DFT results

C11H21AuCl4N2 (Cmc21) by r²SCAN+rVV10 shifted to the HSE06 gap -> calculated absorption onset relative to the band gap 0.22 eV, direct absorption edge (α = 10 μm⁻¹) 2.92 eV, direct optical absorption coefficient α at λ = 589 nm 0.00 per μm, ideal solar cell efficiency η (thickness L = 0.5 μm, direct absorption) 8.1 %
NiP2O7 (R-3) by r²SCAN+U shifted to the HSE06 gap -> calculated absorption onset relative to the band gap 0.13 eV, direct absorption edge (α = 10 μm⁻¹) 2.81 eV, direct optical absorption coefficient α at λ = 589 nm 0.00 per μm, ideal solar cell efficiency η (thickness L = 0.5 μm, direct absorption) 7.6 %